Compound  Space group  System  Theory  Surface energy [J/m²]
TiTaGaC  P63mc  (10-10) surface, ending in Ga (out of TiTaGa) over TiTa (out of TiTaGa) and 2 C  r2SCAN  2.14
(010) Tl$_{11}$Cd$_{2}$Cs$_{5}$ surface  Amm2, No. 38  top layer 2 Cs, then 2 Tl  r2SCAN  0.23
(100) α-diarsenic tritelluride surface  C2/m, No. 12  top layer Te, then As  r²SCAN+rVV10  0.21
Na14Mn2O9  P-3  (0001) surface, ending in 3 Na over 3 O  r²SCAN+U  0.48
(100) BiSnPd$_{2}$Ba surface  P2$_{1}$/m, No. 11  top layer Pd, then BaBi  r²SCAN+rVV10  0.97
(10$\bar{1}$0) HP-bismuth sesquioxide surface  P31c, No. 159  top layer O, then O and BiO  r2SCAN  0.48
(130) ScCuBaSeS$_{2}$ surface  Cmcm, No. 63  top layer Cu, then Ba  r2SCAN  0.43
(110) gamma-brass Zn$_{8}$Au$_{5}$ surface  -  top layer AuZn, then Au$_{2}$Zn$_{2}$  r2SCAN  0.98
(0001) IrBaSbO$_{6}$ surface  P312, No. 149  top layer a half-occupied layer of Ba, then 3 O  r2SCAN  0.80
(103) BiCa$_{4}$NTe surface  Cmcm, No. 63  top layer BiCa4NTe, then BiCa4NTe  r²SCAN+rVV10  0.99
Sr2Ni(SeO3)3  P-1  (010) surface, ending in O over SrSe  r²SCAN+U  0.43
NiP  Cmc21  (110) surface, ending in Ni over P  r2SCAN  1.25
(010) β-selenious anhydride surface  Pmc2$_{1}$, No. 26  top layer O, then SeO  r²SCAN+rVV10  0.44
(001) In$_{2}$HgTe$_{2}$ surface  P2$_{1}$/m, No. 11  top layer Te, then In  r²SCAN+rVV10  0.37
(101) D022 hafnium trialuminide surface  I4/mmm, No. 139  top layer a half-occupied layer of Al, then Al and Hf  r2SCAN  1.74
(001) Sn$_{3}$In$_{3}$Mg$_{2}$ surface  Pmmm, No. 47  top layer a half-occupied layer of Sn, then MgIn  r2SCAN  0.48
(11$\bar{2}$0) LiNbO3-type nickel titanium trioxide surface  -  top layer O, then O and O  r²SCAN+U  1.57
(21$\bar{3}$4) Y$_{6}$SbO$_{12}$ surface  R$\bar{3}$, No. 148  top layer YO$_{3}$, then Y$_{4}$SbO$_{6}$  r2SCAN  1.23
(010) Ta$_{3}$O$_{7}$F surface  Cmmm, No. 65  top layer O, then Ta  r2SCAN  0.96
Mn₂SmSi₂(101) slab  I4/mmm  top layer a half-occupied layer of Sm, then Mn  r2SCAN  1.70
(001) beta-calcium pentafluoroaluminate surface  -  top layer F, then F and Al  r2SCAN  0.53
(01$\bar{1}$2) NiBa$_{2}$TeO$_{6}$ surface  R$\bar{3}$m, No. 166  top layer Ba, then O  r²SCAN+U  0.83
KCuAlF6  Pnma  (010) surface, ending in half a plane of F over half a plane of AlF2, half a plane of F and KCuF2  r2SCAN  0.49
(131) Zr$_{5}$HfN$_{6}$ surface  C2/m, No. 12  top layer Zr5HfN6, then Zr5HfN6  r2SCAN  1.58
(101) PdMnSb$_{4}$ surface  P2/m, No. 10  top layer Sb, then Sb and MnPd  r2SCAN  0.79
(001) tungsten digermanide surface  Pnma, No. 62  top layer Ge, then Ge  r2SCAN  1.88
(001) In$_{2}$ZnRh$_{4}$Y surface  P4/mmm, No. 123  top layer a half-occupied layer of ZnIn, then 2 Rh  r2SCAN  1.94
(110) nickelous sulfate surface  Cmcm, No. 63  top layer O, then S and 2 O  r²SCAN+U  0.92
Pd₂HoGe₂(103) slab  I4/mmm  top layer Pd, then Ge  r2SCAN  1.03
(10$\bar{1}$1) Fe$_{2}$Mn$_{3}$Si$_{3}$ surface  P6$_{3}$/mcm, No. 193  top layer Mn, then FeSi  r2SCAN  2.09
(101) double perovskite strontium nickel tungstate surface  I4/m, No. 87  top layer a half-occupied layer of Ni, then O  r²SCAN+U  1.22
(101) ottemannite ditin trisulfide surface  -  top layer Sn, then a half-occupied layer of S and 2 S  r²SCAN+rVV10  0.29